DFT results

| Formula | Functional | B-P distance to the leaving ligand in the reactant [Å] | Total Wiberg-Mayer bond order to the leaving ligand | Relaxed force constant of the bond that breaks [N/m] | Bader charge on the leaving ligand in the reactant [e] | Electronic dissociation energy to unrelaxed fragments [kJ/mol] |
|---|---|---|---|---|---|---|
| gas-phase reaction BMe3(PH3) → BMe3 + PH3 | PBE0-D3(BJ) | 2.006 | 0.79 | 85 | 0.11 | 96 |